Ag₃Cu₃P₂S₈ (space group P1) by derived from our DFT code (r2SCAN) and from the RPA on the volume (on r2SCAN's orbitals) -> shrinkage by the RPA -0.4 %
LaMgAg (space group P-62m) by derived from VASP (r2SCAN) and from the RPA on the volume (on r2SCAN's orbitals) -> shrinkage by the RPA 2.4 %
CsAg3Se2 (space group C2/m) by derived from our DFT code (r2SCAN) and from the RPA on the volume (on r2SCAN's orbitals) -> shrinkage by the RPA 3.0 %
beryllium telluride (BeTe) (space group F-43m) by derived from our DFT code (r2SCAN) and from the RPA on the volume (on r2SCAN's orbitals) -> shrinkage by the RPA 1.5 %
Sc2GeTe4 (space group C2/m) by derived from our DFT code (r2SCAN) and from the RPA on the volume (on r2SCAN's orbitals) -> shrinkage by the RPA 2.6 %